Simulation summary

## hafnium oxide, recoiling Hf atom, baddeleyite-type monoclinic phase, a < b < c, β = 99°, 7 O neighbours, 192 atoms at 0 K, PKA launched ≈3° from [001], at 31° to the closest bond vector, impact parameter 1.1 Å to the O atom 1.8 Å along the path, one run with a 39.1 eV PKA
HSE06 on r2SCAN geometries results
remark: not checked against measurements
energy stored in the relaxed damage: 10.00 eV

## gold adatom on nickel (100)
RPBE results
remark: the same calculation in r2SCAN+rVV10 missed its lab check on metal adatoms
adsorption energy from the free atom (negative if bound): -2.833 eV

## OH/H-terminated AlN(10-10) (one OH on each top-layer Al, one H on each top-layer N), adsorbed product of the step O-H* + Ti(NMe2)4 → O-Ti(NMe2)3* + HNMe2, adsorbed at an areal density of 1.08/nm²
r2SCAN on r2SCAN+rVV10 geometries results
remark: the surface is metastable, as it has a lower form; the product may have lower forms
shift of the vacuum level by the adsorbate (relative to the adsorbate-free surface): -0.62 eV

## free-standing wurtzite (P6_3mc) GaN(10-10) slab with 6 cation layers, p(2×1), clean surfaces, 1 In on Ga sites per 33 Å², dopants in the top cation layer
one-shot HSE06 on r2SCAN+rVV10 orbitals and geometries results
remark: not checked against measurements
solution energy (taking up wurtzite InN and giving off wurtzite GaN): 0.184 eV per In

## TS of the ligand exchange RhHCl2(g) + SiH4(g) → RhH2Cl(g) + SiH3Cl(g), triplet channel
ωB97X-D3(BJ) results
net spin population on the first reactant's atoms: 1.71

## 180° ferroelectric domain wall parallel to (100) in the polar orthorhombic (Pca2_1) phase of ZrO2, tetragonal displacement pattern conserved, polar layers translated by 1/2 unit cell, (εa, εb) = (0%, -3%) perpendicular to P
r2SCAN+rVV10 results
remark: not checked against measurements; the functionals may have ended in unlike forms of the wall
wall energy: 499.4 mJ/m²

## rock salt Al0.75Sc0.25N with Mg on 2.08% of the cation sites and Zr on 2.08% of the cation sites, stress-free, one quasi-random Al34Sc12ZrMgN48 cell
r2SCAN results
remark: not checked against measurements
lattice constant a: 4.197 Å

## one H atom on suspended 1H-WS2 monolayer with a closest-spaced top–bottom pair of S vacancies, at the point of landing
RPBE-D3(0) on r2SCAN+rVV10 geometries results
net spin moment: 1 μB

## amorphous In-Zn oxide (In:Zn = 2:1), mean spectrum of 8 random O atoms, defect-free, quenched sample 5, 1 eV broadening, energy scale calibrated to ZnO's measured peak
LAK with a full core hole on r2SCAN geometries results
remark: not checked against measurements; a learned potential made the glass
peak cross-section of the O K-edge absorption (the only peak): 0.85 Mb

## GaN (P63mc) with Mn on 2.78% of the Ga sites (1.2×10²¹ cm⁻³), periodic array of neutral dopants, at the undoped r2SCAN lattice, site symmetry 3m, no spin-orbit coupling
TASK on r2SCAN geometries results
remark: not checked against measurements
band velocity relative to the undoped band's (corrected for the array's band folding, conduction band, at the level that one electron per dopant would reach): 0.91
spectral weight kept by the unfolded band (conduction band, at the level that one electron per dopant would reach): 85 %
share of the band on Mn (conduction band, at the level that one electron per dopant would reach): 9.7 %
share of the band on the replaced atom before doping (conduction band, at the level that one electron per dopant would reach): 1.0 %

## gallium zinc oxide (amorphous, 2 Ga per 1 Zn), O atom (bonded to 2 Ga and 1 Zn; 3.88 Å from the defect) at an O vacancy (charge 0; the missing O was bonded to 2 Ga and 1 Zn; nearest metals Ga at 1.4 Å, Ga at 1.5 Å, Zn at 2.1 Å, Zn at 3.1 Å and Ga at 3.1 Å)
LAK on r2SCAN geometries results
remark: such values missed their lab check; a learned potential made the glass
quadrupole coupling C_Q of ¹⁷O: 4.63 MHz

## amorphous mixed oxide of indium, gallium and zinc in the atomic proportions 1:4:1, Ga atom (bonded to 5 O; 3.65 Å from the defect) at interstitial H (charge -1; as a hydroxyl; nearest metals Ga at 2.4 Å, Ga at 2.5 Å, In at 2.5 Å, Ga at 3.3 Å and Ga at 3.5 Å)
LAK on r2SCAN geometries results
remark: such values missed their lab check; a learned potential made the glass; the structure isn't a minimum in HSE06; metals trap two of the electrons, and in HSE06 such forms are almost never as stable as charge +1; includes a lasting rearrangement of the glass
quadrupole coupling C_Q of ⁷¹Ga: 14.7 MHz